Simulation summary

| Crystal | Symmetry | Functional | Remark | ΔEf [eV per atom] | expt. |
|---|---|---|---|---|---|
| CuTiZr | Imma | vdW-DF2 | doubtful: it includes the strain energy of another functional's geometry | 0.00 | - |
| Cu2Be2Ca3As4 | P-3m1 | DFT-PBEsol | - | -0.72 | - |
| TaCrBa2SO5 | I4mm | OFR2 | not the ground state | -2.58 | - |
| 4H-silicon carbide | - | DFT-PBEsol | - | -0.28 | formation enthalpy = -66.6 kJ/mol (4H) |
| RbMgAgTe2 | I-4m2 | DFT-HSE06 | doubtful: it includes the strain energy of another functional's geometry | -0.91 | - |
| YNaSSe | R3m | PET-OMAD-S+D3(BJ) (machine-learned potential) | - | -1.88 | - |
| Hg2CdMgTe4 | Pm | PBEsol+D3(BJ) | - | -0.23 | - |
| PdSrSi3 | I4mm | rev-vdW-DF2 | - | -0.54 | - |
| SnNbBa2O6 | Fm-3m | DFT-r2SCAN | - | -2.76 | - |
| Cr2CP2 | R-3m | RPA@r2SCAN | doubtful: it includes the strain energy of another functional's geometry | -0.10 | - |
| Li2Cs2SeTe | P4mm | DFT-PBEsol | - | -1.13 | - |
| Cd2SrO3 | Immm | MACE-MPA-0+D3(BJ) (machine-learned potential) | - | -1.74 | - |
| ordered Si1.5Ge1.5N4 | R-3m | DFT-PBEsol | - | -0.55 | - |
| In3AsSb2 | P-3m1 | DFT-HSE06 | doubtful: it includes the strain energy of another functional's geometry | -0.03 | - |
| Al3Rh | P4/nmm | PET-OMat-S (machine-learned potential) | - | -0.50 | - |
| Li2InGaSe4 | I-4 | SOGGA11 | doubtful: it includes the strain energy of another functional's geometry | -0.79 | - |